compound & space group & functional & elastic tensor component C$_{24}$ [GPa] & elastic tensor component C$_{25}$ [GPa] & elastic tensor component C$_{26}$ [GPa] & elastic tensor component C$_{34}$ [GPa] & elastic tensor component C$_{35}$ [GPa] & elastic tensor component C$_{36}$ [GPa] \\
\hline
triclinic AgIn$_6$Sn & P-1 & DFT (r2SCAN) & 6.5 & -1.8 & 0.3 & 1.5 & -1.2 & 0.1 \\